Computed values

compound  symmetry  case  experiment  theory  remark  result
orthorhombic Ge2 S1 Te1  #26  two-dimensional crystal, 2L  -  HISS  -  electron effective mass 0.57 electron masses
trigonal Au3 In4 Sb2  #156  Zn_Au (next to 7 In and 1 Sb), 1 out of 12  -  r2SCAN  doubtful  substitution energy 0.84 eV
tetragonal Cu1 Ni6 Ru1  #123  neutral Cu_Ru, simulation box of 32 atoms  -  PBEsol  -  mean outward shift of the defect site's first shell of neighbours -0.001 Å; largest shift of a host atom 0.005 Å
orthorhombic Cu2 Mg1 O3  #59  P_Mg, 12.5% P doping  -  PBEsol  -  density of states within about 0.4 eV of the Fermi level 0.434 states/eV per atom
orthorhombic Co5 Fe1 Mn6(001) slab  #71  5.9 Å thick film  -  PBEsol  -  work function 4.87 eV
trigonal magnesium orthosilicate  #164  Zn_Mg (site 2 of 2), 1 out of 12  undoped Mg2SiO4 (forsterite, Pnma): band gap = 8.8 eV (298 K, approximate value)  r2SCAN-L  -  calculated widest gap near the Fermi level 4.666 eV; calculated gap between filled and empty levels 4.666 eV
rhombohedral Co3 Ga1 Mg2  #166  neutral V_Co, 24-atom cell, chemical potentials of the pure elements  -  PET-OMat-S (machine-learned potential)  -  formation energy 1.09 eV
tetragonal In1 La2 Pt3 Si4  #115  neutral V_La, 30-atom cell, chemical potentials of the pure elements  -  SOGGA  doubtful: it includes the strain energy of another functional's geometry  formation energy 5.14 eV